MACE-MPA-0 (machine-learned potential) run on Ca4Ir2Ni2AlGa [C2] finished: bulk modulus K = 70 GPa
HSE06 run on CaNiCoC2 [I-4m2] finished: bulk modulus K = 131 GPa
PET-OMat-S (machine-learned potential) run on CrFe5Si2 [I4/mmm] finished: bulk modulus K = 179 GPa
PBEsol run on Fe3N2 [R-3c] finished: bulk modulus K = 328 GPa
MEAM (force field) run on Mn2FeCo4Ni5 [Pmm2] finished: bulk modulus K = 188 GPa
PET-OMAD-S (machine-learned potential) run on Zr6InSi [P-6m2] finished: bulk modulus K = 109 GPa
PBEsol run on K2MgH4 [I4/mmm] finished: bulk modulus K = 25 GPa
r²SCAN run on CaCoIn [Pnma], fixed CaRhIn cell finished: bulk modulus K = 57 GPa
MACE-MPA-0 (machine-learned potential) run on ZrPt6Al [P4/mmm] finished: bulk modulus K = 235 GPa
PET-MAD-S 1.6 (machine-learned potential) run on dithallium pentasulfide [C2/m] finished: bulk modulus K = 24 GPa
r²SCAN run on RuNiAl [P3m1] (remark: doubtful) finished: bulk modulus K = 190 GPa
r²SCAN run on Hf2NbGa2 [P4/mbm], fixed Ta2NbGa2 cell finished: bulk modulus K = 212 GPa
SevenNet-0 (machine-learned potential) run on LaCuAl [P-6m2] finished: bulk modulus K = 54 GPa
SevenNet-l3i5 (machine-learned potential) run on NbRu5CuAl5 [I-4m2] finished: bulk modulus K = 190 GPa
SevenNet-0 (machine-learned potential) run on Ag4CuAl3 [P2/m] finished: bulk modulus K = 95 GPa
PBEsol run on CsRbNiC2 [P-6m2] finished: bulk modulus K = 35 GPa
PBEsol run on Cd4SSeTe2 [P-4m2] finished: bulk modulus K = 48 GPa
BEEF-vdW run on Sr2SI2 [R-3m] finished: bulk modulus K = 14 GPa
r²SCAN run on La2RhIn4Ge2 [I4/mmm] finished: bulk modulus K = 74 GPa
PBEsol run on CdHg4SeTe4 [Imm2] finished: bulk modulus K = 43 GPa
r²SCAN run on Ti3Sn [Pm-3m] finished: bulk modulus K = 121 GPa
HSE06 run on LaPtPb2Si [I4mm] finished: bulk modulus K = 79 GPa
BEEF-vdW run on NaCuSe [P63/mmc] finished: bulk modulus K = 40 GPa
PET-OMat-S (machine-learned potential) run on Mg3Cu4Sn [I4/mmm], fixed Mg3Cu4Al cell finished: bulk modulus K = 102 GPa